Calculated properties

Crystal	System	Method	Remark	Result
a shorted capacitor of polar (Pca21) Hf0.5Zr0.5O2 (001) between Cr(110) electrodes	8 cation planes thick, ordered alloy, bcc Cr strained to fit the film, abrupt single-domain model, polarization counted from cubic fluorite, polarized from bottom to top, with one O moved from the film's outermost layer into the electrode at the bottom interface, one per 79 Å², neutral cell	r2SCAN+rVV10	this method missed its lab check; the electrode is strained by up to 5.4%	reaction energy for oxygen transfer from the film into the electrode 3.04 eV
H-terminated Ge(110) (one H per surface Ge atom)	etch step (*Ge)(*GeH)2GeH + I(g) → (*Ge)(*GeH)2Ge• + HI(g) (I• taking H), simulation cell of 1.36 nm²	HSE06-D3(BJ)//r2SCAN+rVV10 with a ωB97M-V cluster correction	r2SCAN+rVV10 missed its lab check on barriers; a barrierless path may exist; a lower path may exist; no saddle was found; semilocal DFT tends to lower or remove radicals' barriers	energy barrier from the adsorbed reactants to the transition state 0.30 eV
amorphous mixed oxide of indium, gallium and zinc in the atomic proportions 1:3:6	In atom (bonded to 4 O; 3.98 Å from the defect) at an O vacancy holding one H (charge +1; as H on metal; the missing O was bonded to 4 Zn; nearest metals Zn at 1.8 Å, Zn at 2.1 Å, Zn at 2.7 Å, Zn at 2.8 Å and Ga at 3.5 Å)	HSE06 on r2SCAN geometries	such values missed their lab check, which had only other elements; a learned potential made the glass	¹¹⁵In C_Q -293 MHz
Hf0.25Zr0.75O2 (polar orthorhombic Pca2₁) doped with Sc on 12.5% of the cation sublattice and charge-balanced by vacancies on 3.12% of O sites	zero stress, one Zr21Hf7Sc4O62 special quasirandom structure (SQS)	r2SCAN+rVV10	-	effective coordination of Sc atoms 6.2; average bond distance of Sc to its bonded neighbors 2.135 Å; effective coordination of Zr atoms 6.6; average bond distance of Zr to its bonded neighbors 2.139 Å; effective coordination of Hf atoms 6.5; average bond distance of Hf to its bonded neighbors 2.124 Å